DFT results

monoclinic La2O6ScY in No. 14 was studied in r²SCAN, where its bulk over shear modulus equals 2.14, its longitudinal sound speed equals 6.55 km/s, its transverse sound speed equals 3.51 km/s, its mean sound speed equals 3.92 km/s, its Debye temperature equals 481 K and its minimum lattice thermal conductivity equals 1.3 W/(m K).